[HSE06 hybrid DFT] monoclinic zirconium(IV) oxide, pair made of Ta substituting for Zr and a H interstitial defect (Ta_Zr–H_i), charge +1, spin 1/2, about C1 symmetry, nucleus: Zr with 7 O at 2.05 to 2.25 Å, 3.4 Å from the atom with the most spin (remark: not checked against measurements; this charge is never the stable one): quadrupole coupling eQVzz/h of ⁹¹Zr = -25.1 MHz, field-gradient asymmetry η = 0.11